First-principles data

Task: estimate the strained cells' levels (r²SCAN, without spin-orbit coupling) result for Al2SiTe (#122).
Answer: deformation potential constant E1 for electrons 2.4 eV

Task: estimate the strained cells' levels (r²SCAN, without spin-orbit coupling) result for Rb2CuTaTe4 (#70) (temperature: 600, bands: hse06, carriers: electrons, doping: 19).
Answer: deformation potential constant E1 for electrons 0.5 eV

Q: What does strained cells' levels (r²SCAN, without spin-orbit coupling) give for Zn2GaO2N (#36) (temperature: 600, bands: hse06, carriers: electrons, doping: 19)?
A: The deformation potential constant E1 for electrons is 4.5 eV.

Task: estimate the strained cells' levels (r²SCAN, without spin-orbit coupling) result for S4N2 (P42nm).
Answer: deformation potential constant E1 for electrons 1.1 eV